Simulation summary

Formula  Space group  Method  Cell parameter a [angstrom]  Cell parameter along the b axis [angstrom]  Unit-cell parameter c [angstrom]  ρ_calc [g/cc]  Mean NN distance [angstrom]  Lattice angle β of the conventional cell [deg]
TiWO5  Cm  DFT (r2SCAN)  12.54  3.792  3.884  5.606  1.808  90.47